First-principles data

Calculations on RbNS3 in R3m with PET-MAD-S 1.6 (machine-learned potential) yield a minimum optical phonon frequency ω_min at the Γ point (imaginary modes negative) of 37.21 cm^-1.
With HSE06, we obtain for SnGeO₄ in Pmmm, no. 47 (uniaxial [100] strain of +3%) a minimum optical phonon frequency ω_min at the Γ point (imaginary modes negative) of 97.57 cm^-1.
With PET-OMat-S (machine-learned potential), we obtain for Na₃Sr₃AsSb₂ in P-62m, no. 189 a minimum optical phonon frequency ω_min at the Γ point (imaginary modes negative) of 79.64 cm^-1.
Calculations on V3Zn6Al2Ga in C2/m (-1.5% biaxial strain in the (001) plane) with PBEsol yield a minimum optical phonon frequency ω_min at the Γ point (imaginary modes negative) of 122.4 cm^-1.
Calculations on Zr₃Ti₂Zn in P4/mmm, no. 123 with r2SCAN yield a minimum optical phonon frequency ω_min at the Γ point (imaginary modes negative) of 84.01 cm^-1.
With r2SCAN, we obtain for KCuSe in Cmcm, no. 63 a minimum optical phonon frequency ω_min at the Γ point (imaginary modes negative) of 31.10 cm^-1.
Calculations on PtZn₃ in P4/mmm, no. 123 with HSE06 yield a minimum optical phonon frequency ω_min at the Γ point (imaginary modes negative) of 85.04 cm^-1.
Calculations on YCuOTe in P4/nmm, no. 129 with HISS yield a minimum optical phonon frequency ω_min at the Γ point (imaginary modes negative) of 56.58 cm^-1.